Computed values

Q: What does Boltzmann equation in r2SCAN give for LuSF in #129 (temperature: 300)?
A: The r²SCAN-calculated mean κ<sub>ph</sub> at 300 K is 4.63 W m-1 K-1.

Task: estimate the r2SCAN+rVV10 result for TcAgO<sub>4</sub> in #141.
Answer: ΔH<sub>f</sub> -1.19 eV per atom